DFT results

Compound  Space group  System  Theory  Remark  Result
HfOCl2  R3m  under an applied pressure of 0.5 GPa  r²SCAN+D3(BJ)  -  mean atomic volume 18.0 Å^3/atom
DyRu2BP  Cmcm  under biaxial strain of -1.5% in the (001) plane  HSE06  -  DOS within ~0.2 eV of E_F 0.332 states/eV per atom; spin polarization ratio near the Fermi energy -0.43 %; highest spin magnetic moment among all atomic sites 5.020 μB; strain energy per atom 10.02 meV/atom; mean in-plane normal stress in the tension-positive convention -5.526 GPa
W3ZrS7Te  P3m1  at 2 GPa  HSE06+D3(BJ)  doubtful: the average over energy may be far from the value at the Fermi level itself, and can even change the other way  DOS within ~0.4 eV of E_F 0.107 states/eV per atom
NpIr2Ge2  I4/mmm  -  LDA  -  DOS within ~0.2 eV of E_F 2.139 states/eV per atom; spin polarization ratio near the Fermi energy 81.38 %; highest spin magnetic moment among all atomic sites 3.517 μB
Y4PdAu2Zn  R-3m  fixed Y4PdCu2Zn cell  PBEsol  -  calculated VBM–CBM gap 0.00 eV
Ti2ZrSiGe5  C2  -  PBEsol+DMFT  -  largest persistent d-electron local moment in the paramagnet 0.079 μB; highest instantaneous on-site magnetic moment of the d electrons 1.630 μB; quasiparticle mass enhancement 1.087
Zn6S3Se2Te  R3m  -  r²SCAN  -  E_f -0.82 eV atom⁻¹
Au7Cu  I4/mmm  -  EAM (force field)  -  mean atomic volume 16.4 Å^3/atom